Formula; Space group; Case; Theory; Volume [Å³ per atom]
orthorhombic Mn2InB2; Cmmm; -; DFT-PBEsol; 10.2
monoclinic K2TaNbO6; Pm; -1.5% (001) biaxial strain; PET-MAD-S 1.6 (machine-learned potential); 12.8